First-principles data

We ran r2SCAN on the (213̄1) Ca₃FeRhO₆ surface (space group R3̄c) (remark: perhaps lowered by a distortion) and found that its surface energy is 1.27 J m⁻².
We ran r2SCAN+rVV10 on the (112̄3) ordered ZnSe₀.₈S₀.₂ surface (space group R3m) and found that its surface energy is 0.70 J m⁻².
When the (210) TmNiSn surface (space group Pnma) (ISPIN = 1) is calculated with r2SCAN+rVV10, the surface energy is 1.56 J m⁻².
We ran r2SCAN on the (010) surface of V12FeGe3 (space group Pmmm) and found that its surface energy is 2.38 J m⁻².